{"compound": "GaMgN3Si", "space_group": "P2_1", "method": "HSE06 hybrid DFT", "net moment [μB per atom]": 0.00}
{"compound": "Li7Ti16N24", "space_group": "Cmmm", "method": "r2SCAN meta-GGA", "shear modulus [GPa]": 145, "Young's modulus [GPa]": 356}
{"compound": "O12P4Sb", "space_group": "P-1", "method": "r2SCAN+rVV10", "density [g/cm³]": 3.25, "energy above competing phases [meV/atom]": 55, "cohesive energy [eV/atom]": 5.08}
{"compound": "Y2Co17", "space_group": "P63/mmc", "system": "(0001) surface", "method": "r2SCAN meta-GGA", "surface energy [J/m²]": 2.22}